Simulation summary

Compound & Space group & System & Functional & Result \\
\hline
tetragonal Mg2Cd2CoCu3 & P4mm & (1+1) SL & PBEsol+DMFT & maximum dynamically screened moment of a d shell in the paramagnetic state 0.739 Bohr magnetons; largest instantaneous d-shell magnetic moment 1.443 Bohr magnetons; quasiparticle mass renormalisation 1.884 \\
rhombohedral VSe2 & R3m & - & PBEsol+DMFT & maximum dynamically screened moment of a d shell in the paramagnetic state 0.613 Bohr magnetons; largest instantaneous d-shell magnetic moment 1.923 Bohr magnetons; quasiparticle mass renormalisation 1.599 \\
YPtPdIn & P63mc & - & PBEsol+DMFT & maximum dynamically screened moment of a d shell in the paramagnetic state 0.000 Bohr magnetons; largest instantaneous d-shell magnetic moment 0.707 Bohr magnetons; quasiparticle mass renormalisation 1.003 \\
AlB2-type TiB2 & P6/mmm & - & PBEsol+DMFT & maximum dynamically screened moment of a d shell in the paramagnetic state 0.042 Bohr magnetons; largest instantaneous d-shell magnetic moment 1.550 Bohr magnetons; quasiparticle mass renormalisation 1.085 \\
hexagonal ZnPd3 & P6_3/mmc & - & PBEsol+DMFT & maximum dynamically screened moment of a d shell in the paramagnetic state 0.034 Bohr magnetons; largest instantaneous d-shell magnetic moment 0.557 Bohr magnetons; quasiparticle mass renormalisation 1.060 \\
hexagonal ZrVPt4Ga2 & P-6m2 & (1+1) SL & PBEsol+DMFT & maximum dynamically screened moment of a d shell in the paramagnetic state 0.865 Bohr magnetons; largest instantaneous d-shell magnetic moment 2.170 Bohr magnetons; quasiparticle mass renormalisation 1.535 \\
cubic MgTiIrZn & F-43m & - & PBEsol+DMFT & maximum dynamically screened moment of a d shell in the paramagnetic state 0.195 Bohr magnetons; largest instantaneous d-shell magnetic moment 1.656 Bohr magnetons; quasiparticle mass renormalisation 1.136 \\
tetragonal MoFePt2 & P4/mmm & - & PBEsol+DMFT & maximum dynamically screened moment of a d shell in the paramagnetic state 2.584 Bohr magnetons; largest instantaneous d-shell magnetic moment 2.799 Bohr magnetons \\
monoclinic CoPt3Al2 & Cm & - & PBEsol+DMFT & maximum dynamically screened moment of a d shell in the paramagnetic state 0.545 Bohr magnetons; largest instantaneous d-shell magnetic moment 1.517 Bohr magnetons; quasiparticle mass renormalisation 1.585 \\
tetragonal Fe6Sc2N & P4/mmm & - & PBEsol+DMFT & maximum dynamically screened moment of a d shell in the paramagnetic state 1.537 Bohr magnetons; largest instantaneous d-shell magnetic moment 2.170 Bohr magnetons \\
Ni2AsSe2 & - & atomically thin sheet, two monolayers stacked with a 180° twist, selenium above selenium & PBEsol+DMFT & maximum dynamically screened moment of a d shell in the paramagnetic state 0.070 Bohr magnetons; largest instantaneous d-shell magnetic moment 1.042 Bohr magnetons; quasiparticle mass renormalisation 1.167 \\
tetragonal Zr2Sc2Co3Ga & P4mm & (2+2) SL & PBEsol+DMFT & maximum dynamically screened moment of a d shell in the paramagnetic state 0.597 Bohr magnetons; largest instantaneous d-shell magnetic moment 1.509 Bohr magnetons; quasiparticle mass renormalisation 1.700 \\
tetragonal TaWCo8Cu2 & P-4m2 & (2+2) SL & PBEsol+DMFT & maximum dynamically screened moment of a d shell in the paramagnetic state 0.409 Bohr magnetons; largest instantaneous d-shell magnetic moment 1.492 Bohr magnetons; quasiparticle mass renormalisation 1.621 \\
hexagonal Ni2C & P6_3/mmc & - & PBEsol+DMFT & maximum dynamically screened moment of a d shell in the paramagnetic state 0.022 Bohr magnetons; largest instantaneous d-shell magnetic moment 1.075 Bohr magnetons; quasiparticle mass renormalisation 1.224 \\
Mo2C & P-3m1 & - & PBEsol+DMFT & maximum dynamically screened moment of a d shell in the paramagnetic state 0.061 Bohr magnetons; largest instantaneous d-shell magnetic moment 1.749 Bohr magnetons; quasiparticle mass renormalisation 1.102 \\
D022 NbAl3 & I4/mmm & - & PBEsol+DMFT & maximum dynamically screened moment of a d shell in the paramagnetic state 0.057 Bohr magnetons; largest instantaneous d-shell magnetic moment 1.700 Bohr magnetons; quasiparticle mass renormalisation 1.086 \\
trigonal HfVSe4 & P-3m1 & (2+2) SL & PBEsol+DMFT & maximum dynamically screened moment of a d shell in the paramagnetic state 0.997 Bohr magnetons; largest instantaneous d-shell magnetic moment 2.018 Bohr magnetons; quasiparticle mass renormalisation 1.893 \\
monoclinic AuMnS2 & P2/c & - & PBEsol+DMFT & maximum dynamically screened moment of a d shell in the paramagnetic state 2.130 Bohr magnetons; largest instantaneous d-shell magnetic moment 2.603 Bohr magnetons \\
orthorhombic AgRuRh2Co2 & Pmm2 & (1+1) SL & PBEsol+DMFT & maximum dynamically screened moment of a d shell in the paramagnetic state 1.071 Bohr magnetons; largest instantaneous d-shell magnetic moment 1.738 Bohr magnetons; quasiparticle mass renormalisation 1.986 \\
rhombohedral V3Cr3Au2 & R32 & (1+1) SL & PBEsol+DMFT & maximum dynamically screened moment of a d shell in the paramagnetic state 0.837 Bohr magnetons; largest instantaneous d-shell magnetic moment 2.245 Bohr magnetons; quasiparticle mass renormalisation 1.720 \\
cubic CoNi3S4 & P-43m & - & PBEsol+DMFT & maximum dynamically screened moment of a d shell in the paramagnetic state 0.362 Bohr magnetons; largest instantaneous d-shell magnetic moment 1.527 Bohr magnetons; quasiparticle mass renormalisation 1.387 \\
tetragonal Co3Pt & I4/mmm & - & PBEsol+DMFT & maximum dynamically screened moment of a d shell in the paramagnetic state 0.876 Bohr magnetons; largest instantaneous d-shell magnetic moment 1.668 Bohr magnetons; quasiparticle mass renormalisation 2.340 \\
trigonal CrMoP2 & P-3m1 & (3+3) SL & PBEsol+DMFT & maximum dynamically screened moment of a d shell in the paramagnetic state 0.372 Bohr magnetons; largest instantaneous d-shell magnetic moment 1.969 Bohr magnetons; quasiparticle mass renormalisation 1.301 \\
tetragonal TaTiCo6 & I4mm & (1+1) SL & PBEsol+DMFT & maximum dynamically screened moment of a d shell in the paramagnetic state 0.392 Bohr magnetons; largest instantaneous d-shell magnetic moment 1.611 Bohr magnetons; quasiparticle mass renormalisation 1.588 \\
orthorhombic Ni2BiSb & Amm2 & - & PBEsol+DMFT & maximum dynamically screened moment of a d shell in the paramagnetic state 0.069 Bohr magnetons; largest instantaneous d-shell magnetic moment 0.965 Bohr magnetons; quasiparticle mass renormalisation 1.282 \\
cubic Cr3Au & Pm-3n & - & PBEsol+DMFT & maximum dynamically screened moment of a d shell in the paramagnetic state 0.542 Bohr magnetons; largest instantaneous d-shell magnetic moment 2.171 Bohr magnetons; quasiparticle mass renormalisation 1.552 \\
tetragonal ordered LaZr0.5Ti0.5Si & P-4m2 & - & PBEsol+DMFT & maximum dynamically screened moment of a d shell in the paramagnetic state 0.409 Bohr magnetons; largest instantaneous d-shell magnetic moment 1.657 Bohr magnetons; quasiparticle mass renormalisation 1.119 \\
tetragonal Zr4CoRh & P4/nmm & (2+2) SL & PBEsol+DMFT & maximum dynamically screened moment of a d shell in the paramagnetic state 0.661 Bohr magnetons; largest instantaneous d-shell magnetic moment 1.551 Bohr magnetons; quasiparticle mass renormalisation 1.479 \\
B2 RuAl & Pm-3m & - & PBEsol+DMFT & maximum dynamically screened moment of a d shell in the paramagnetic state 0.138 Bohr magnetons; largest instantaneous d-shell magnetic moment 1.409 Bohr magnetons; quasiparticle mass renormalisation 1.206 \\
orthorhombic BaSrCuO3 & Pmmm & (1+1) SL & PBEsol+DMFT & maximum dynamically screened moment of a d shell in the paramagnetic state 0.293 Bohr magnetons; largest instantaneous d-shell magnetic moment 0.903 Bohr magnetons; quasiparticle mass renormalisation 1.646 \\
Ir2NiPtCu6 & Pm & - & PBEsol+DMFT & maximum dynamically screened moment of a d shell in the paramagnetic state 0.191 Bohr magnetons; largest instantaneous d-shell magnetic moment 1.013 Bohr magnetons; quasiparticle mass renormalisation 1.161 \\
L12 TiPd3 & Pm-3m & - & PBEsol+DMFT & maximum dynamically screened moment of a d shell in the paramagnetic state 0.198 Bohr magnetons; largest instantaneous d-shell magnetic moment 1.603 Bohr magnetons; quasiparticle mass renormalisation 1.222 \\